Computed values

We ran rev-vdW-DF2//r²SCAN+rVV10 on the reaction C2H5S2* → C2H5S* + S* at a full inhibitor layer of 1,2-ethanedithiol (bound by ethanedithiol → C2H5S2* + ½ H2; 6.1 per nm²) on bare (111) face of copper (1.48 nm² of surface per supercell) (remark: r2SCAN+rVV10 missed its lab check on layers' densities and losses; a surface atom is also pulled from its site) and found that its ΔE‡ is 1.08 eV.
We ran transition-state theory on rev-vdW-DF2//r²SCAN+rVV10 on HfCl4 adsorbed on a full inhibitor layer of benzoic acid (bound by PhCOOH → C7H5O2* + ½ H2; 2.0 per nm²) on bare (110) face of tungsten (supercell area 1.48 nm², p_gas = 10 Pa) (remark: not checked against measurements; the inhibitors move aside, over an unknown barrier; with estimated vibrations) and found that its log10 of the equilibrium fractional coverage of the molecular (non-dissociated) precursor state at 250 °C, ignoring its reactions is -8.2.
When bis(cyclopentadienyl)dimethylhafnium adsorbed on a full inhibitor layer of trimethoxy(propyl)silane (bound by Si(nPr)(OMe)3 → SiC6H15O3* + ½ H2; 1.9 per nm²) on bare Ru(0001) (1.57 nm² cell) is calculated with r²SCAN+rVV10 (remark: not checked against measurements), the molecular ΔE_ads (negative for binding) is -0.69 eV.
We ran transition-state theory on r²SCAN+rVV10 on H2O adsorbed on a full inhibitor layer of ethanethiol (bound by EtSH + OH* → C2H5S* + H2O; 3.3 per nm²) on amorphous HfO2 with 6.7×10¹⁴ OH/cm² (1.19 nm² of surface per supercell) (remark: this method missed its lab check on layers' densities and losses; one patch of a glass that a learned potential made; the reference surface relaxed to a lower form) and found that its Arrhenius parameter E_a of molecular desorption at 250 °C is 0.62 eV, its log10 of the prefactor of molecular desorption in s⁻¹ at 250 °C is 16.0, its base-10 logarithm of the rate constant for desorption of the intact molecule in s⁻¹ at 150 °C is 8.6, its base-10 logarithm of the rate constant for desorption of the intact molecule in s⁻¹ at 250 °C is 10.0, its base-10 logarithm of the rate constant for desorption of the intact molecule in s⁻¹ at 350 °C is 11.0 and its base-10 logarithm of the rate constant for desorption of the intact molecule in s⁻¹ at 450 °C is 11.6.
We ran r²SCAN+rVV10 on the reaction Ru(C5H5)(CO)2* + H2 → RuH(C5H5)(CO)2* + H* (with that H on an atom that held the fragment, and then RuC7H6O2 leaves to the gas) on amorphous Ta2O5 with 4.7 OH per nm², carrying the product of O-H* + RuCpEt(CO)2 → O-Ru(C5H5)(CO)2* + C2H6 (1.27 nm² cell) (remark: not checked against measurements; one patch of a glass that a learned potential made; the slab has a lower form) and found that its activation barrier relative to the adsorbed state is 1.29 eV, its saddle-point energy relative to the isolated reactants is 1.21 eV, its ΔE_r for forming the adsorbed products from the non-interacting reactants is -0.53 eV, its reaction energy between isolated reactants and isolated products is 0.49 eV and its energy required to desorb the gaseous product is 1.03 eV.
When TiI4 adsorbed on a full inhibitor layer of (dimethylamino)trimethylsilane (bound by SiMe3(NMe2) + H* → SiC3H9* + C2H7N; 2.8 per nm²) on amorphous SiO2 with 4.1 OH per nm² (1.45 nm² cell, gas at 10 Pa) is calculated with transition-state theory on HSE06-D3(BJ)//r²SCAN+rVV10 (remark: not checked against measurements; one patch of a glass that a learned potential made; the slab has a lower form; with estimated vibrations), the log10 of the equilibrium fractional coverage of the molecular (non-dissociated) precursor state at 400 °C, ignoring its reactions is -9.3.
When the reaction [C2H4S2]H* + Hf(NMe2)4 → [C2H4S2]Hf(NMe2)3* + HNMe2 (Hf(NMe2)4 = tetrakis(dimethylamido)hafnium) at a full inhibitor layer of 1,2-ethanedithiol (bound by ethanedithiol + NH2* → C2H5S2* + NH3; 3.4 per nm²) on amorphous Si3N4 surface with 4.3 NH2 nm⁻² and 4.3 NH nm⁻² (supercell area 1.16 nm², p_gas = 10 Pa) is calculated with transition-state theory on ωB97M-V//r²SCAN+rVV10 (remark: not checked against measurements; its edge-sharing tetrahedra may be unusually reactive; one patch of a glass that a learned potential made; the reference layer relaxed to a lower form; the slab has a lower form; with estimated vibrations), the Arrhenius activation energy of the gaseous product's desorption step, 250 °C is 0.68 eV and the log10(k_des/s⁻¹) of the gaseous product at 250 °C is 12.3.
We ran r²SCAN+rVV10 on the reaction Ru(tmm)(CO)3 → C7H5O3Ru* + H* (by C-H scission; Ru(tmm)(CO)3 = tricarbonyl(trimethylenemethane)ruthenium) at a full inhibitor layer of trimethoxy(propyl)silane (bound by Si(nPr)(OMe)3 → SiC6H15O3* + ½ H2; 1.4 per nm²) on bare Co(0001) (1.47 nm² cell) (remark: the inhibitors move aside, over an unknown barrier) and found that its Bader charge on the reacting Co atom in the transition state is 0.06 e, its Bader charge on the reacting C atom in the transition state is -0.41 e and its Bader charge on the reacting H atom in the transition state is -0.10 e.
When tricarbonyl(trimethylenemethane)ruthenium adsorbed on a full inhibitor layer of acetylacetone (enol) (bound by Hacac + OH* → C5H7O2* + H2O; 2.5 per nm²), less one molecule per cell, on Ru(0001) surface covered by disordered RuO2 with 3.8 OH/nm² (Ru native-oxide model) (supercell area 1.57 nm², p_gas = 10 Pa) is calculated with transition-state theory on r²SCAN+rVV10 (remark: not checked against measurements; one patch of a glass that a learned potential made; with estimated vibrations), the log10 of the equilibrium fractional coverage of the molecular (non-dissociated) precursor state at 250 °C, ignoring its reactions is -5.9.
We ran optB88-vdW//r²SCAN+rVV10 on the reaction N-H* + MoCl5 → N-MoCl4* + HCl at a full inhibitor layer of butanethiol (bound by BuSH + NH2* → C4H9S* + NH3; 3.4 per nm²), less one molecule per cell, on Si(100)-(2×1):NH2,H (one pair per dimer, NH2 confined to one side of the dimer row) (1.18 nm² of surface per supercell) (remark: not checked against measurements; from a constrained structure, not a true saddle; the products lie above the transition state) and found that its saddle-point energy relative to the isolated reactants is -0.45 eV and its shift of the transition-state energy by the inhibitor, inhibited less uninhibited surface, each at its best site is 0.82 eV.
We ran transition-state theory on r²SCAN+rVV10 on the reaction Si-H* + MoOCl4 → Si-Cl* + MoHOCl3 on (2×1)-reconstructed Si0.5Ge0.5(100) with each dimer atom capped by one H (supercell area 1.22 nm², p_gas = 10 Pa) (remark: this method missed its lab check on sticking probabilities; a higher saddle may lie on the way; a lower path may exist; an electron probably moves on adsorption; one random arrangement of the alloy) and found that its log10 of the prefactor of the reaction from the adsorbed state in s⁻¹ at 250 °C is 11.9 and its base-10 logarithm of the unimolecular rate constant from the adsorbed state in s⁻¹ at 250 °C is 3.8.
When the reaction Ru(acac)2(CO)2 → C12H13O6Ru* + H* (by C-H scission; Ru(acac)2(CO)2 = bis(acetylacetonato)dicarbonylruthenium) on bare (110) face of molybdenum (1.54 nm² of surface per supercell) is calculated with RPBE//r²SCAN+rVV10 (remark: r2SCAN+rVV10 missed its lab check on barriers; a lower path may exist), the saddle-point energy relative to the isolated reactants is -0.62 eV.
When the reaction C3H7Cl2Si* + H2 → C3H8Cl2Si + H* at a full inhibitor layer of trichloro(propyl)silane (bound by Si(nPr)Cl3 → SiC3H7Cl2* + Cl*; 1.7 per nm²) on clean TiN (100) facet (1.78 nm² of surface per supercell) is calculated with r²SCAN+rVV10, the d_TS(H–Si) of the bond formed in the reaction is 1.68 Å, the H-H distance at the transition state, for a bond that the reaction breaks is 1.26 Å, the Cl-Ti interatomic distance at the TS geometry (shorter of two bonds broken in the reaction) is 2.74 Å, the longer of the two scissile Cl–Ti bond lengths in the TS geometry is 2.74 Å, the lower limit of the transition-state imaginary frequency is 1104 1/cm and the ΔE_ZPE of the transition state with respect to the isolated reactants is 0.04 eV.
We ran transition-state theory on optB88-vdW//r²SCAN+rVV10 on the reaction [C6H5N]H* + MoO2(acac)2 → [C6H5N]MoO2(acac)* + Hacac (MoO2(acac)2 = bis(acetylacetonato)dioxomolybdenum) at a full inhibitor layer of aniline (bound by aniline + OH* → C6H6N* + H2O; 4.5 per nm²), less one molecule per cell, on amorphous Al2O3 with 7.2×10¹⁴ OH/cm² (supercell area 1.11 nm², p_gas = 10 Pa) (remark: not checked against measurements; one patch of a glass that a learned potential made; the slab has a lower form; with estimated vibrations) and found that its log10 of the back-reaction rate constant in s⁻¹ at 250 °C is -0.2, its log10(k_des/s⁻¹) of the gaseous product at 250 °C is 12.6 and its log10 of the fraction of impinging molecules that react at 250 °C is -12.8.
When the reaction MoCl5 → MoCl4* + Cl* at a full inhibitor layer of pyridine (bound by pyridine → C5H4N* + ½ H2; 5.2 per nm²), less one molecule per cell, on bare TaN(100), cubic phase, distorted (1.54 nm² of surface per supercell) is calculated with optB88-vdW//r²SCAN+rVV10 (remark: not checked against measurements; its electronic state is in doubt; the ideal slab's distortion is peculiar to this cell; the top may be a constrained point on the way into the layer), the saddle-point energy relative to the isolated reactants is -2.05 eV and the shift of the transition-state energy by the inhibitor, inhibited less uninhibited surface, each at its best site is 4.69 eV.
When the reaction [C4H9S]* + HfCl4 → Cl* + [C4H9S]HfCl3 at a full inhibitor layer of butanethiol (bound by BuSH + OH* → C4H9S* + H2O; 5.5 per nm²), less one molecule per cell, on hydroxylated wurtzite ZnO(0001), with 5.6 bridging OH per nm² (1.44 nm² cell) is calculated with rev-vdW-DF2//r²SCAN+rVV10 (remark: not checked against measurements; other bonds change too; the polar slab has an unscreened field), the reaction energy between isolated reactants and isolated products is 1.38 eV.
We ran HSE06-D3(BJ)//r²SCAN+rVV10 on the reaction Mo(PhEt)2 → Mo(PhEt)* + PhEt (Mo(PhEt)2 = bis(ethylbenzene)molybdenum) on W native oxide, modeled as a-WO3 with 4.1 OH/nm² (1.46 nm² of surface per supercell) (remark: not checked against measurements; its electronic state is in doubt; one patch of a glass that a learned potential made) and found that its reaction energy between isolated reactants and isolated products is -0.82 eV.
When tricarbonyl(cycloheptatriene)molybdenum adsorbed on wurtzite CoO(0001) with 5.7 bridging OH per nm² (a model of cobalt's native oxide) (1.40 nm² cell) is calculated with r²SCAN+rVV10 (remark: includes a rearrangement of the surface; the adsorbed molecule has a nearly broken bond), the closest Mo···O contact, Mo of the molecule to O of the surface is 2.20 Å, the closest O···Co contact, O of the molecule to Co of the surface is 2.07 Å, the closest C···Co contact, C of the molecule to Co of the surface is 2.21 Å, the maximum Mo-C bond strain in the molecule on adsorption is 88 % and the Bader net charge of the adsorbate is -0.04 e.
We ran r²SCAN+rVV10 on the reaction C4H10O3P* + H2O → BuPO3H2 + OH* at a full inhibitor layer of butylphosphonic acid (bound by BuPO3H2 → PC4H10O3* + ½ H2; 4.8 per nm²) on bare (111) face of platinum (1.67 nm² of surface per supercell) (remark: this method missed its lab check on layers' densities and losses; a higher saddle may lie on the way) and found that its activation barrier relative to the adsorbed state is 1.52 eV and its saddle-point energy relative to the isolated reactants is 1.12 eV.
When the reaction Ru(cymene)(chd·H)* + H2 → Ru(chd·H)(H2)* + cymene (with the co-reactant's H-H bond parted) on O-Ru(cymene)(chd·H)*-decorated amorphous TiO2 (4.1 OH per nm²), made by O-H* + Ru(cymene)(chd) → O-Ru(cymene)(chd·H)* (1.46 nm² of surface per supercell) is calculated with r²SCAN+rVV10 (remark: not checked against measurements; one patch of a glass that a learned potential made), the ΔE_r for forming the adsorbed products from the non-interacting reactants is 0.47 eV, the reaction energy between isolated reactants and isolated products is 1.32 eV and the energy required to desorb the gaseous product is 0.86 eV.
When the initial uptake of tetrakis(dimethylamido)hafnium with no inhibitor on clean W(110) versus OH-terminated GaN(0001) with one quarter of the top Ga atoms carrying H2O instead (under 10 Pa of precursor) is calculated with transition-state theory on optB88-vdW//r²SCAN+rVV10 (no better than guessing on published processes) (remark: r2SCAN+rVV10 missed its lab check on sticking probabilities; first steps on ideal surfaces, not a film's selectivity; the slab has a lower form; this approach missed its lab check on selectivity; uptake on GaN may be too low; uptake on W(110) may be too high), the orders of magnitude by which uptake on W(110) is faster than on GaN at 150 °C is 0.5, the orders of magnitude by which uptake on W(110) is faster than on GaN at 250 °C is 2.2 and the orders of magnitude by which uptake on W(110) is faster than on GaN at 350 °C is 3.5.
We ran optB88-vdW//r²SCAN+rVV10 on the reaction HfCl4 → HfCl3* + Cl* at a full inhibitor layer of (dimethylamino)trimethylsilane (bound by SiMe3(NMe2) → SiC5H14N* + H*; 2.7 per nm²), less one molecule per cell, on adsorbate-free (111) surface of CoSi2 whose outermost trilayer is Si-Co-Si (1.10 nm² of surface per supercell) (remark: not checked against measurements) and found that its ΔE_r for forming the adsorbed products from the non-interacting reactants is -0.86 eV.